[spin-polarised G0W0@HSE06 (with r2SCAN+U's spin-orbit coupling added)] MgZnNiMnTi4O12 (P1): conduction band edge spin splitting (HSE06+G0W0 with SOC) = 0.00 eV, G0W0(HSE06) quasiparticle gap including SOC = 4.12 eV, onset of unoccupied d states measured from E_C (G0W0+SOC, HSE06 starting point) = 0.00 eV